{"formula": "MgCd2Sn2S5", "sg": "R-3m", "case": "on the lattice of MgCd2Sn2Se5", "xc": "mBEEF", "computed energy band gap [eV]": 0.91}
{"formula": "Ta2CoB2", "sg": "Immm, #71", "xc": "PET-OMat-S (machine-learned potential)", "E_form [eV atom⁻¹]": -0.66}